Computed values

* Sc2RhGa3 (P63/mmc), (10-10) surface, 9.1 Å film: HSE12s (remark: doubtful: it includes the strain energy of another functional's geometry) specific surface energy 1.3 J/m^2
* VMo₄(001) surface (C2/m), thickness t = 10.7 Å: r2SCAN+SOC specific surface energy 3.4 J/m^2
* TiCo₅Al₄(101) surface (P4/mmm), thickness t = 11.2 Å: MACE-MPA-0 (machine-learned potential) specific surface energy 2.6 J/m^2
* Al₂SSe₂(010) surface (Imm2), thickness t = 11.3 Å: DFT-PBEsol specific surface energy 0.6 J/m^2
* CuAl₃(11-20) surface (R-3m), thickness t = 5.6 Å: DFT-PBEsol specific surface energy 1.2 J/m^2
* Pt₄AuCu(110) surface (P4/mmm), thickness t = 9.8 Å: EAM (force field) specific surface energy 2.0 J/m^2
* ThCrS₃(001) surface (Pnma), thickness t = 11.7 Å: SevenNet-0 (machine-learned potential) (remark: not the ground state) specific surface energy 0.6 J/m^2
* SrAuAg(11-20) surface (P-6m2), thickness t = 9.4 Å: DFT (LDA) specific surface energy 1.2 J/m^2
* YNi₂Zn₄(101) surface (I4/mmm), thickness t = 11.7 Å: DFT-PBEsol specific surface energy 1.7 J/m^2
* Sr₂Au₃Ag(010) surface (Cm), thickness t = 9.4 Å: hybrid DFT (HSE06) (remark: doubtful: it includes the strain energy of another functional's geometry) specific surface energy 0.7 J/m^2
* MgLaYAg(110) surface (P4mm), thickness t = 5.3 Å: MS-PBEl (remark: doubtful: it includes the strain energy of another functional's geometry) specific surface energy 0.9 J/m^2
* NaLaSe₂(10-10) surface (R-3m), thickness t = 12.5 Å: hybrid DFT (HSE06) specific surface energy 0.8 J/m^2
* Ta₂WGe₃Si₃(001) surface (C2), thickness t = 13.2 Å: hybrid DFT (HSE06) (remark: doubtful: it includes the strain energy of another functional's geometry) specific surface energy 2.1 J/m^2
* CaLa₃Pt₂(110) surface (Pmc2₁), thickness t = 4.3 Å: PET-OMat-S (machine-learned potential) specific surface energy 0.5 J/m^2
* Y₃CBi(10-10) surface (P6₃/mmc), thickness t = 17.5 Å: SevenNet-l3i5 (machine-learned potential) specific surface energy 0.3 J/m^2
* GaAlS2Se (Cm), (010) surface, 11.2 Å film: hybrid DFT (HSE06) specific surface energy 0.3 J/m^2
* PdTl₂Br₂Cl₄(100) surface (I4/mmm), thickness t = 13.9 Å: vdW-DF-C09 (remark: doubtful: it includes the strain energy of another functional's geometry) specific surface energy 0.3 J/m^2
* Sc₂SbTe(110) surface (P4/mmm), thickness t = 11.6 Å: BEEF-vdW (remark: doubtful: it includes the strain energy of another functional's geometry) specific surface energy 0.4 J/m^2
* AuCu₂Sn₃(11-20) surface (R-3), thickness t = 3.6 Å: DFT-PBEsol specific surface energy 0.7 J/m^2
* Cu₂CoBr₄(101) surface (I-42m), thickness t = 14.8 Å: DFT-PBEsol specific surface energy 0.1 J/m^2
* Ta₄Pt₅Zn(101) surface (P4/mmm), thickness t = 8.3 Å: PET-OMat-S (machine-learned potential) specific surface energy 2.3 J/m^2
* RuAs₃(001) surface (P-1), thickness t = 19.3 Å: SevenNet-l3i5 (machine-learned potential) specific surface energy 0.8 J/m^2
* V2ZnN (P63/mmc), (10-10) surface, 5.0 Å film: BEEF-vdW (remark: doubtful: it includes the strain energy of another functional's geometry) specific surface energy 2.1 J/m^2
* Ir (R-3m), (10-11) surface, 11.7 Å film: HISS (remark: doubtful: it includes the strain energy of another functional's geometry) specific surface energy 2.9 J/m^2